| crystal | space group | case | theory | remark | result |
|---|---|---|---|---|---|
| HfTi2N2 | Immm | - | PBEsol | without LO-TO splitting | top optical phonon 623 cm⁻¹ |
| pyrite-type GeN2 | Pa-3 | at a pressure of 5 GPa | r2SCAN | without LO-TO splitting | top optical phonon 1002 cm⁻¹ |
| Hf2Pd3Ag | P4mm | - | PBEsol | - | resistivity times mean free path, ρλ (in the basal plane) 14.92 10⁻¹⁶ Ω m²; resistivity times mean free path, ρλ (along c) 26.81 10⁻¹⁶ Ω m²; Poisson's ratio (Hill average) 0.335 |
| Nb2PtPd | I4/mmm | - | PBEsol | - | resistivity times mean free path, ρλ (mean over directions) 7.585 10⁻¹⁶ Ω m²; resistivity times mean free path, ρλ (in the basal plane) 7.410 10⁻¹⁶ Ω m²; resistivity times mean free path, ρλ (along c) 7.960 10⁻¹⁶ Ω m²; Poisson's ratio (Hill average) 0.305 |
| B8 aluminum phosphide | - | - | LDA | without LO-TO splitting | top optical phonon 436 cm⁻¹ |
| Ti2NbCoIr2Al6 | Amm2 | - | HSE06 | - | calculated band gap 0.00 eV |
| ScNbMoGa | P4mm | - | PBEsol | - | volume 17.1 Å³ per atom |
| Au2InAg2Sb | P-4m2 | - | PET-OMAD-S (machine-learned potential) | without LO-TO splitting | top optical phonon 149 cm⁻¹ |
| ZnBe4SSe4 | I-4m2 | - | r2SCAN | - | volume 17.6 Å³ per atom |
| PbCl4 (lead tetrachloride) | C2/c | at a pressure of 3 GPa | MACE-MPA-0+D3(BJ) (machine-learned potential) | - | lowest optical phonon at the zone centre (negative if imaginary) 46.40 cm⁻¹ |
| NiCu | P-6m2 | - | PBEsol+SOC | - | density of states within about 0.2 eV of the Fermi level 0.885 states/eV per atom |
| KMgZnBO3Br2 | R3 | - | r2SCAN | - | energy of formation -2.24 eV per atom |
| CaAgSCl | R-3m | - | PET-OMat-S+D3(BJ) (machine-learned potential) | - | elastic constant C44 15.69 GPa; Poisson's ratio (Hill average) 0.290; longitudinal speed of sound in a polycrystal 3.715 km/s; transverse speed of sound in a polycrystal 2.021 km/s; elastic Debye temperature 237.2 K |
| BaGa | R-3m | - | LDA | - | lowest optical phonon at the zone centre (negative if imaginary) 31.80 cm⁻¹ |
| Al3NAs2 | I-4m2 | +3% (001) biaxial strain | LDA | - | volume 17.6 Å³ per atom |
| Ti2NbBi | P4/mmm | - | LAK | - | energy of formation -0.05 eV per atom |